AuSn4Sb2 (C2/m), (100) surface, 17.8 Å film / r²SCAN / γ_surf 0.46 J/m2
Al1 As1 Ge1 Sr2 (P2₁/m, #11) / WC / cell volume per atom 28.8 Å³ per atom